Task: estimate the transition-state theory on optB88-vdW//r²SCAN+rVV10 result for the reaction C6H4N3* + H* → benzotriazole at a full inhibitor layer of benzotriazole (bound by benzotriazole + OH* → C6H4N3* + H2O; 4.2 per nm²) on a-HfO₂ (6.7 OH/nm²) (1.19 nm² cell) (remark: r2SCAN+rVV10 missed its lab check on layers' densities and losses; one patch of a glass that a learned potential made; the loss may only thin the layer).
Answer: log₁₀ of the net reaction rate per surface site (s⁻¹) at 150 °C, side reactions ignored 0.4, log₁₀ of the net reaction rate per surface site (s⁻¹) at 250 °C, side reactions ignored 3.6, log₁₀ of the net reaction rate per surface site (s⁻¹) at 350 °C, side reactions ignored 5.7 and log₁₀ of the net reaction rate per surface site (s⁻¹) at 450 °C, side reactions ignored 7.2